At the r2SCAN meta-GGA level, the (001) surface of CdO (Fm-3m) (21.5 Å film) (remark: doubtful: the gap is so narrow that the bands may be crossed or inverted) shows a calculated minimum direct band gap of 1.284 eV. When bulk CdO (Fm-3m) is measured, the smallest direct gap is 2.3 eV (approximate).